Calculated properties

According to r²SCAN, CrFeCoNi in Pm, no. 6 has a nearest neighbours (Co–Co) of 2.45 Å, a nearest neighbours (Cr–Co) of 2.46 Å, a nearest neighbours (Fe–Co) of 2.48 Å and a nearest neighbours (Ni–Ni) of 2.48 Å.

According to r²SCAN, Pd4AgAu5 in P4/mmm, no. 123 has a nearest neighbours (Pd–Au) of 2.76 Å and a nearest neighbours (Ag–Au) of 2.83 Å.

At the r²SCAN level, YScPdAu in F-43m, no. 216 shows a nearest neighbours (Sc–Pd) of 2.99 Å, a nearest neighbours (Y–Au) of 2.99 Å and a nearest neighbours (Y–Pd) of 2.99 Å.

According to r2SCAN+rVV10, PbThF6 in P2/c, no. 13 has a nearest neighbours (Th–F) of 2.27 Å and a nearest neighbours (Pb–F) of 2.35 Å.

According to r2SCAN+rVV10, Tl2CuCdCl5 in Cmc21 has a nearest neighbours (Cu–Cl) of 2.23 Å, a nearest neighbours (Cd–Cl) of 2.59 Å and a nearest neighbours (Tl–Cl) of 3.06 Å.

According to r²SCAN, Y2Co15Cu2 in R-3m, no. 166 has a nearest neighbours (Co–Co) of 2.36 Å, a nearest neighbours (Cu–Cu) of 2.37 Å and a nearest neighbours (Y–Cu) of 2.90 Å.

At the r²SCAN level, Cs2KPuO5 in Immm shows a nearest neighbours (Pu–O) of 1.93 Å, a nearest neighbours (Cs–O) of 3.02 Å and a nearest neighbours (K–O) of 3.12 Å.

According to r²SCAN, CaAgAu2Ga in I-4m2 has a nearest neighbours (Au–Au) of 2.71 Å, a nearest neighbours (Ag–Au) of 2.74 Å, a nearest neighbours (Au–Ga) of 2.74 Å and a nearest neighbours (Ca–Au) of 3.16 Å.

According to r²SCAN, KBeAcF6 in P21/m, no. 11 has a nearest neighbours (Be–F) of 1.55 Å, a nearest neighbours (Ac–F) of 2.48 Å and a nearest neighbours (K–F) of 2.73 Å.

According to r²SCAN, Pd2NbAl in P4/mmm, no. 123 has a nearest neighbours (Pd–Al) of 2.59 Å and a nearest neighbours (Nb–Nb) of 2.87 Å.

According to r²SCAN, Hf2Ni2Ir4B in I4/mmm, no. 139 has a nearest neighbours (Ni–B) of 2.00 Å, a nearest neighbours (Ir–B) of 2.06 Å and a nearest neighbours (Hf–Ir) of 2.78 Å.

According to r²SCAN, WMo2Fe in Cmm2, no. 35 has a nearest neighbours (Mo–Fe) of 2.61 Å, a nearest neighbours (W–Fe) of 2.61 Å and a nearest neighbours (Mo–Mo) of 2.68 Å.

According to r2SCAN+U, MnAlIrO6 in P-31c, no. 163 has a nearest neighbours (Al–O) of 1.88 Å, a nearest neighbours (Ir–O) of 1.94 Å and a nearest neighbours (Mn–O) of 1.96 Å.

According to r²SCAN, PbSO3 in Pnma has a nearest neighbours (S–O) of 1.52 Å and a nearest neighbours (Pb–O) of 2.55 Å.

According to r2SCAN+rVV10, C10H10N8Ni in P-1, no. 2 has a nearest neighbours (C–H) of 1.08 Å, a nearest neighbours (N–N) of 1.16 Å, a nearest neighbours (C–N) of 1.34 Å and a nearest neighbours (Ni–N) of 2.07 Å.

According to r²SCAN, Y2Ir3Ge4 in Cmce, no. 64 has a nearest neighbours (Ir–Ge) of 2.49 Å and a nearest neighbours (Y–Ge) of 2.99 Å.

According to r²SCAN, La3Cu2Al4 in C2/m, no. 12 has a nearest neighbours (Cu–Al) of 2.45 Å, a nearest neighbours (La–Cu) of 3.13 Å and a nearest neighbours (La–Al) of 3.21 Å.

According to r²SCAN, RbCuTiS3 in P21/m, no. 11 has a nearest neighbours (Cu–S) of 2.25 Å, a nearest neighbours (Ti–S) of 2.38 Å and a nearest neighbours (Rb–S) of 3.29 Å.

At the r²SCAN level, Ti2VFe in P4/mmm shows a nearest neighbours (Ti–Fe) of 2.59 Å and a nearest neighbours (Ti–V) of 2.72 Å.

According to r²SCAN, NbSnSb in Fddd, no. 70 has a nearest neighbours (Nb–Nb) of 2.83 Å, a nearest neighbours (Nb–Sn) of 2.89 Å and a nearest neighbours (Sb–Sb) of 2.92 Å.

At the r²SCAN level, Ta3H2 in C2/m, no. 12 shows a nearest neighbours (Ta–H) of 1.92 Å.

At the r2SCAN+U level, Ac3Be2CrO8 in P-3m1, no. 164 shows a nearest neighbours (Be–O) of 1.55 Å, a nearest neighbours (Cr–O) of 2.00 Å and a nearest neighbours (Ac–O) of 2.31 Å.

According to r²SCAN, NbPd6Ga in P4/mmm has a nearest neighbours (Nb–Pd) of 2.75 Å, a nearest neighbours (Pd–Pd) of 2.75 Å and a nearest neighbours (Pd–Ga) of 2.77 Å.

According to r²SCAN, YbRh6P4 in P-6 has a nearest neighbours (Rh–P) of 2.29 Å and a nearest neighbours (Yb–P) of 2.90 Å.